compound  symmetry  case  theory  remark  result
HgCdAg2As2S6  P1  -  optB88-vdW  -  mixing enthalpy with respect to Cc AgHgAsS3 and Cc AgCdAsS3 0.340 meV per atom
MoW2SiGe5  C2  -  DFT (LDA)  -  average nearest-neighbor distance around Si (CN = 10) 2.668 Å; average nearest-neighbor distance around Ge (CN = 10) 2.683 Å
WSnTe4  P-6m2  -  rev-vdW-DF2  -  density of states within about 0.4 eV of the Fermi energy 0.398 states/eV per atom
Al2PAs  R3m  (11-20) surface, 7.9 Å film  PET-OMat-S+D3(BJ) (machine-learned potential)  -  γ_surf 1.0 J/m²
In2CS  P3m1  Ti substituting for In (4-fold site), under +1% of biaxial strain in the (0001) plane (on the ordered crystal's own axes), 1 in 18  WC  -  calculated E_LUMO − E_HOMO 0.000 eV
Na2TeO  P31m  N substituting for O (next to 3 Na and 1 Te), 11.1% N  PBEsol0  doubtful: the k-points may have missed a band edge, or a crossing of bands  calculated largest E_g near the Fermi energy 2.320 eV; calculated E_LUMO − E_HOMO 2.320 eV
TiSn2Se6  -  In substituting for Sn in a sheet, 1 in 6  DFT (PBE)  -  unit-cell parameter a 3.730 Å; lattice parameter b 19.89 Å; thickness excluding van der Waals radii 3.384 Å; mean dopant–neighbour distance over the 6 closest atoms 2.793 Å; relative change in area per atom -0.350 %
ilmenite TiMgO3  -  (0001) facet, film 9.4 angstroms in thickness  DFT (PBE)  -  ionisation energy 4.3 eV